Calculated properties

With mBEEF, we obtain for monoclinic ordered In0.75Al0.25As0.5Sb0.25P0.25 [Cm] a hole conductivity effective mass (directional harmonic mean) of 0.125 m_0 and a mixing enthalpy with respect to Cmm2 In3AlAs2Sb2 and Cmm2 In3AlAs2P2 of 17.68 meV per atom. With PBEsol, we obtain for rhombohedral ordered ZnAl0.5In1.5O4 [R-3m] (remark: doubtful) a hole conductivity effective mass (directional harmonic mean) of 1.321 m_0.